Calculated properties

amorphous In-Ga-Zn oxide (In:Ga:Zn = 1:1:4), In atom (bonded to 5 O; 2.87 Å from the defect) at an O vacancy holding one H (charge +1; as H on metal; the missing O was bonded to 4 Zn; nearest metals Zn at 2.1 Å, Zn at 2.3 Å, Zn at 2.4 Å, Zn at 2.6 Å and Zn at 3.3 Å) / LAK on r²SCAN geometries (remark: such values missed their lab check, which had only other elements; a learned potential made the glass; includes a lasting rearrangement of the glass) / ¹¹⁵In quadrupole coupling C_Q (eQV_zz/h): -212 MHz